With RPBE at r2SCAN's lattice, we obtain for Zr on Hf's site next to interstitial N in monoclinic HfO2 (space group P21/c) (charge +2, C1 symmetry) a mean distance from N to 2 O neighbours (for the defect's N) of 1.381 Å.